Computed values

Q: What does HSE06 give for tetragonal ordered Ba0.5Sr0.5CuSF [P4mm, tetragonal]?
A: The calculated widest DOS gap near the Fermi level E_F is 2.933 eV and the calculated gap between the highest occupied and lowest unoccupied levels is 2.933 eV.

Q: What does PBEsol give for F at the O position (site 3 of 3) in monoclinic KFeTi2O6 [C2/c, monoclinic] (1-in-24 replacement) (remark: not the ground state)?
A: The calculated widest DOS gap near the Fermi level E_F is 1.089 eV and the calculated gap between the highest occupied and lowest unoccupied levels is 0.000 eV.